DFT results

orthorhombic MgCdSSe (Pmn21), (100) surface plane, 6.2 Å thick film
functional: PET-OMAD-S+D3(BJ) (machine-learned potential)
surface energy: 0.7 J/m^2

Rb2PdF3Cl (Amm2), (110) surface, 5.3 Å film
functional: PBEsol
surface energy: 0.2 J/m^2

rhombohedral MgY2GeO6 (R-3), (11-20) surface plane, 8.1 Å thick film
functional: PBEsol
surface energy: 1.2 J/m^2

tetragonal Sc2HfIn (P4/mmm), (110) surface plane, 4.6 Å thick film
functional: PBEsol
surface energy: 1.3 J/m^2

cubic Sr2AuSb (Fm-3m), (110) surface plane, 5.5 Å thick film
functional: PBEsol
surface energy: 0.6 J/m^2

rhombohedral SrRhZnIn (R3m), (11-20) surface plane, 6.6 Å thick film
functional: HSE06
remark: doubtful: it includes the strain energy of another functional's geometry
surface energy: 0.8 J/m^2

monoclinic Ag2CdSiSeTe3 (Cm), (010) surface plane, 8.8 Å thick film
functional: PET-OMat-S+D3(BJ) (machine-learned potential)
surface energy: 0.5 J/m^2

Pd2In (C2/m), (110) surface, 3.7 Å film
functional: PBEsol
surface energy: 1.6 J/m^2

tetragonal BeZnGe2As4 (I-4), (100) surface plane, 11.0 Å thick film
functional: PBEsol
surface energy: 1.0 J/m^2

monoclinic Ni8Ga2Sb (C2/m), (001) surface plane, 5.5 Å thick film
functional: r2SCAN
surface energy: 2.1 J/m^2

monoclinic FePdNi4 (C2/m), (100) surface plane, 3.8 Å thick film
functional: EAM (force field)
surface energy: 2.0 J/m^2

tetragonal TaRh (P4/mmm), (101) surface plane, 9.1 Å thick film
functional: LDA
remark: doubtful: it includes the strain energy of another functional's geometry
surface energy: 2.8 J/m^2

hexagonal PbSe (P63/mmc), (10-10) surface plane, 10.9 Å thick film
functional: HSE12+SOC
remark: doubtful: it includes the strain energy of another functional's geometry
surface energy: 0.3 J/m^2

Ru2CoCuAl2 (P4/mmm), (101) surface, 8.3 Å film
functional: LDA
remark: doubtful: it includes the strain energy of another functional's geometry
surface energy: 2.9 J/m^2

tetragonal RbCl2F (P4/mmm), (110) surface plane, 14.0 Å thick film
functional: PET-MAD-S 1.6 (machine-learned potential)
surface energy: 0.1 J/m^2

Mn3Au4 (I4/mmm), (110) surface, 4.7 Å film
functional: PET-OMat-S (machine-learned potential)
remark: not the ground state
surface energy: 0.8 J/m^2

cubic UGe3 (Pm-3m), (111) surface plane, 7.2 Å thick film
functional: r2SCAN+SOC
surface energy: 1.2 J/m^2

orthorhombic Fe3B (Pnma), (010) surface plane, 6.5 Å thick film
functional: HSE12s
remark: doubtful: it includes the strain energy of another functional's geometry
surface energy: 2.0 J/m^2

SrMg2Rh (R3m), (11-20) surface, 9.2 Å film
functional: HISS
remark: doubtful: it includes the strain energy of another functional's geometry
surface energy: 0.7 J/m^2

monoclinic Ba2Cu2Cd2S5 (C2/m), (100) surface plane, 13.2 Å thick film
functional: BEEF-vdW
remark: doubtful: it includes the strain energy of another functional's geometry
surface energy: 0.5 J/m^2

hexagonal Zr3Ir2RhAl3 (P-62m), (10-10) surface plane, 6.1 Å thick film
functional: r2SCAN
surface energy: 2.2 J/m^2

tetragonal MgVGe (P4/nmm), (100) surface plane, 5.7 Å thick film
functional: r2SCAN
remark: doubtful: it includes the strain energy of another functional's geometry
surface energy: 1.5 J/m^2

rhombohedral Rh3In4 (R-3m), (0001) surface plane, 14.5 Å thick film
functional: vdW-DF-cx
remark: doubtful: it includes the strain energy of another functional's geometry
surface energy: 1.2 J/m^2

rhombohedral Y4N3 (R-3m), (11-20) surface plane, 5.2 Å thick film
functional: r2SCAN
surface energy: 1.9 J/m^2